{"formula": "ZnCd3Te4", "sg": "Amm2, orthorhombic", "xc": "r2SCAN+rVV10", "remark": "doubtful: it includes the strain energy of another functional's geometry", "formation energy referenced to the P42/mnm phases of ZnTe and CdTe [meV per atom]": 10.87}
{"formula": "ZnCdTe2", "sg": "Pmn21, orthorhombic", "xc": "rev-vdW-DF2", "formation energy referenced to the P42/mnm phases of ZnTe and CdTe [meV per atom]": 2.508}